Computed values

Q: What does r2SCAN+rVV10 give for the band of the bend of CH bonded to two C and Ru (mixed with the C-C stretch of CH bonded to two C and Ru; the 2nd highest in wavenumber of 5 such; 2 modes per cell) at the reacting site after the step Si-H* + Ru(EtCp)(dmpd) → Si-Ru(EtCp)* + Hdmpd (dmpd = 2,4-dimethylpentadienyl) on Si(100)-(2×1), with one H on each dimer atom (1.2 nm² cell) (remark: the product may have lower forms)?
A: The harmonic wavenumber of the band's lowest mode is 1212 cm-1 and the harmonic wavenumber of the band's highest mode is 1243 cm-1.

Task: estimate the HSE06 on r2SCAN geometries result for BaF2 (Fm-3m) (fluorite-type structure, in tension along [100], other stresses relaxed) (remark: the same calculation in r2SCAN missed its lab check; in r2SCAN an instability sets in before the peak).
Answer: ideal tensile strength (estimated at r2SCAN's peak strain) 28.8 GPa

Q: What does r²SCAN give for an O vacancy occupied by a single H atom in amorphous In-Ga-Sn-O (In:Ga:Sn = 1:1:1) (mean over sites) (remark: a learned potential made the glass; not checked against measurements)?
A: The reaction energy per H of filling the vacancy from H2 gas (negative if favourable) (charge 0 when empty and +1 when filled, Fermi level at the conduction band minimum) is -0.50 eV and the reaction energy per H of filling the vacancy from H2 gas (negative if favourable) (charge +2 when empty and +1 when filled, Fermi level at the conduction band minimum) is 0.05 eV.

Task: estimate the r²SCAN result for GaSb (F-43m) (in shear on (001) along [110], other stresses relaxed).
Answer: distance between the Ga-Sb neighbours that the load stretches most (at 0% shear strain) 2.657 Å, distance between the Ga-Sb neighbours that the load stretches most (at 1.4% shear strain) 2.665 Å, distance between the Ga-Sb neighbours that the load stretches most (at 3.5% shear strain) 2.677 Å, distance between the Ga-Sb neighbours that the load stretches most (at 7% shear strain) 2.700 Å, distance between the Ga-Sb neighbours that the load stretches most (at 10.5% shear strain) 2.724 Å and distance between the Ga-Sb neighbours that the load stretches most (at 14% shear strain) 2.749 Å

Task: estimate the r²SCAN result for a Ga atom (with a share of the trapped electrons; neighbours O at 1.92, 1.97 and 2.11 Å; nearest metal Ga at 2.85 Å; 3.16 Å from the defect) at interstitial H (charge -1; as a hydroxyl; nearest metals Ga at 2.5 Å, Ga at 2.5 Å, Ga at 2.7 Å, Ga at 3.2 Å and Ga at 3.2 Å) in amorphous Ga2O3 (remark: not checked against measurements; a learned potential made the glass; metals trap two of the electrons; without the cell's charged background, about 0.2 eV higher per unit of positive charge; with the core hole its sign may differ).
Answer: initial-state Ga 1s binding-energy shift (relative to its element's mean in the defect-free film) -0.61 eV and initial-state Ga 1s binding-energy shift (relative to the same atom without the defect) -1.04 eV

Q: What does LDA give for (Y, Cl) co-doped rutile TiO2 with 1 Y replacing Ti and 1 Cl replacing O in 16 formula units (lowest arrangement found, stress-free, space group Cm, the ideal rutile cell's axes a ≤ b) (remark: not checked against measurements; the rutile cell can't hold a distortion that may lower it; the cell is polar, so this may be a frozen ferroelectric's response; its symmetry isn't settled; undoped rutile TiO2 comes out much too soft; includes local shifts around the defects)?
A: The ionic polarization from formal charges is 20.6 μC/cm².

Q: What does ωB97M-V//r2SCAN+rVV10 give for the reaction Sn* + 4 F* + 2 H(Me2amd)(g) → Sn vacancy + SnF2(Me2amd)2(g) + 2 HF(g) (Me2amd = N,N'-dimethylacetamidinate) at a top Sn atom (originally bonded to 5 O and 1 F) on fluorine-terminated rutile SnO2(110) at 9.3 F nm⁻² (1.29 nm² cell) (remark: r2SCAN+rVV10 missed its lab check on which materials etch; sensitive to the slab's thickness)?
A: The overall reaction energy per atom removed is 5.25 eV.

Task: estimate the r2SCAN + transition-state theory with a kT/h prefactor result for near-interface V_O, SiO2 on Si-strained Si0.75Ge0.25(110) (0.1 Å into the Si0.75Ge0.25 from interface 1, total charge 0, reaction: Si-Si + H2 → Si-H + H-Si) (remark: one path at one site in one model; not checked against measurements).
Answer: log10 of the zero-point-corrected forward rate per second (at 125 °C) -15.3, log10 of the zero-point-corrected forward rate per second (at 400 °C) -3.5, log10 of the zero-point-corrected reverse rate per second (at 125 °C) -16.8 and log10 of the zero-point-corrected reverse rate per second (at 400 °C) -4.5

Task: estimate the HSE06 on r2SCAN geometries result for an O atom (neighbours Ga at 1.78 Å (which has 4 O), Ga at 1.80 Å (4 O); 3.77 Å from the defect) at an O vacancy (charge 0; the missing O was bonded to 1 In and 2 Ga; nearest metals Ga at 1.4 Å, Ga at 1.5 Å, In at 3.3 Å, In at 3.4 Å and Ga at 3.5 Å) in amorphous In-Ga-Zn-O (In:Ga:Zn = 1:2:1) (remark: such values missed their lab check; a learned potential made the glass; includes a lasting rearrangement of the glass).
Answer: quadrupole coupling C_Q of ¹⁷O -7.72 MHz and field-gradient asymmetry η 0.22

Task: estimate the harmonic transition-state theory on r2SCAN+rVV10//rev-vdW-DF2 result for the reaction SiH4* → SiH3* + H* on Si-terminated MnP-type RhSi(011) (axes b < a < c) precovered with 4.4 PF3 per nm² (1.58 nm² cell) (remark: the same calculation in rev-vdW-DF2 missed its lab check on clean surfaces' barriers; no saddle was found on the path).
Answer: log10 of the backward rate constant in s⁻¹ (300 °C, per site at unit coverages) 8.2

Task: estimate the RPBE//r2SCAN+rVV10 result for the reaction MeOH → OMe* + H* (dissociative adsorption) on unpassivated GaAs(110) surface (1.35 nm² cell) (remark: r2SCAN+rVV10 missed its lab check on barriers).
Answer: activation barrier (from the adsorbed state) 1.38 eV, transition-state energy (relative to the separated reactants) 1.07 eV and reverse barrier 0.51 eV

Q: What does ωB97M-V//ωB97X-D3(BJ) give for the gas-phase dissociation Co(CO)(NO)(NMe3)⁺ → Co(CO)(NO)⁺ + NMe3 (remark: not checked against measurements; spin-contaminated)?
A: The dissociation energy at 0 K is 2.13 eV.

Q: What does r2SCAN+rVV10 give for Zr-substituted perovskite PbTiO3 (1 Zr on Ti sites per 8 formula units) (stress-free) (remark: not checked against measurements; functionals give different forms of the perovskite cell)?
A: The energy relative to 0.875 perovskite PbTiO3 + 0.125 perovskite PbZrO3 is 23.3 meV per formula unit.

Task: estimate the GGA-PBEsol result for a 3-atom Zn cluster on bare tetragonal W2N(001), of the β-Mo2N type (unreacted with the surface) (remark: the same calculation in r2SCAN+rVV10 missed its lab check; the surface is metastable, as it has a lower form).
Answer: energy of the heaped or upright form less the flat-lying form 1.70 eV

Task: estimate the ωB97M-V//r2SCAN+rVV10 result for SiMe4 adsorbed on bare monoclinic HfO2(001) (coverage 0.95 per nm², intact) (remark: not checked against measurements; the surface is metastable, as it has a lower form).
Answer: adsorption energy (negative if bound) -0.71 eV

Task: estimate the HSE result for Mg on Si's site next to S on O's site in alpha-quartz SiO2 (P3221) (charge +1, spin 1/2, about C1 symmetry, nucleus: O with 1 S at 1.59 Å and 1 Si at 1.72 Å, 1.59 Å from the atom with the most spin) (remark: this charge is never the stable one).
Answer: net p spin on the atom (in its PAW sphere) 0.107 electrons